Simulation summary

BeCr2Se4 (Fd-3m) / r2SCAN / transport spin polarization for the optimal current direction 0.0 % / maximum altermagnetic splitting ΔE_max 0.00 eV / average altermagnetic spin splitting 0.000 eV / energy of the lowest non-altermagnetic order relative to the lowest altermagnetic order -17.1 meV per magnetic atom
CoFeVO5 (C2/m) / r²SCAN+U / transport spin polarization for the optimal current direction 0.0 % / maximum altermagnetic splitting ΔE_max 0.00 eV / average altermagnetic spin splitting 0.000 eV / energy of the lowest non-altermagnetic order relative to the lowest altermagnetic order 0.0 meV per magnetic atom
bunsenite (nickelous oxide) / r²SCAN+U / transport spin polarization for the optimal current direction 0.0 % / maximum altermagnetic splitting ΔE_max 0.00 eV / average altermagnetic spin splitting 0.000 eV
MgMn4Te5 (P63/mmc) / r²SCAN+rVV10 / transport spin polarization for the optimal current direction 0.0 % / maximum altermagnetic splitting ΔE_max 0.00 eV / average altermagnetic spin splitting 0.000 eV / energy of the lowest non-altermagnetic order relative to the lowest altermagnetic order -2.6 meV per magnetic atom
FePdF6 (R-3) / r²SCAN+U / transport spin polarization for the optimal current direction 0.0 % / maximum altermagnetic splitting ΔE_max 0.00 eV / average altermagnetic spin splitting 0.000 eV
FeCl2 (Cmc21) / r²SCAN+U+rVV10 / transport spin polarization for the optimal current direction 0.0 % / maximum altermagnetic splitting ΔE_max 0.00 eV / average altermagnetic spin splitting 0.000 eV / energy of the lowest non-altermagnetic order relative to the lowest altermagnetic order -1.9 meV per magnetic atom
MoNBr2 (Ama2) / r²SCAN+rVV10 / transport spin polarization for the optimal current direction 0.0 % / maximum altermagnetic splitting ΔE_max 0.00 eV / average altermagnetic spin splitting 0.000 eV / energy of the lowest non-altermagnetic order relative to the lowest altermagnetic order -0.2 meV per magnetic atom
TiF2 (P42/mnm) / r²SCAN+U / transport spin polarization for the optimal current direction 0.0 % / maximum altermagnetic splitting ΔE_max 0.00 eV / average altermagnetic spin splitting 0.000 eV / energy of the lowest non-altermagnetic order relative to the lowest altermagnetic order -115.1 meV per magnetic atom
γ-manganese(III) oxide hydroxide / r2SCAN / transport spin polarization for the optimal current direction 0.0 % / maximum altermagnetic splitting ΔE_max 0.00 eV / average altermagnetic spin splitting 0.000 eV / energy of the lowest non-altermagnetic order relative to the lowest altermagnetic order -47.2 meV per magnetic atom
FeVO3(OH) (Cc) / r²SCAN+U / transport spin polarization for the optimal current direction 0.0 % / maximum altermagnetic splitting ΔE_max 0.00 eV / average altermagnetic spin splitting 0.000 eV / energy of the lowest non-altermagnetic order relative to the lowest altermagnetic order -3.4 meV per magnetic atom
LiCrO2 (Fd-3m) / r²SCAN+U / transport spin polarization for the optimal current direction 0.0 % / maximum altermagnetic splitting ΔE_max 0.00 eV / average altermagnetic spin splitting 0.000 eV / energy of the lowest non-altermagnetic order relative to the lowest altermagnetic order -2.0 meV per magnetic atom
manganese(III) arsenate (P21/c) / r²SCAN+U / transport spin polarization for the optimal current direction 0.0 % / maximum altermagnetic splitting ΔE_max 0.00 eV / average altermagnetic spin splitting 0.000 eV / energy of the lowest non-altermagnetic order relative to the lowest altermagnetic order -24.5 meV per magnetic atom
LiCuFeF6 (P42nm) / r2SCAN / transport spin polarization for the optimal current direction 0.0 % / maximum altermagnetic splitting ΔE_max 0.00 eV / average altermagnetic spin splitting 0.000 eV / energy of the lowest non-altermagnetic order relative to the lowest altermagnetic order -10.5 meV per magnetic atom
FeNF3 (R-3m) / r²SCAN+U / transport spin polarization for the optimal current direction 0.0 % / maximum altermagnetic splitting ΔE_max 0.00 eV / average altermagnetic spin splitting 0.000 eV
BaVRuH6 (Fdd2) / r2SCAN / transport spin polarization for the optimal current direction 0.0 % / maximum altermagnetic splitting ΔE_max 0.00 eV / average altermagnetic spin splitting 0.000 eV / energy of the lowest non-altermagnetic order relative to the lowest altermagnetic order -9.6 meV per magnetic atom
NiNbO3F (Cc) / r²SCAN+U / transport spin polarization for the optimal current direction 0.0 % / maximum altermagnetic splitting ΔE_max 0.00 eV / average altermagnetic spin splitting 0.000 eV / energy of the lowest non-altermagnetic order relative to the lowest altermagnetic order -2.0 meV per magnetic atom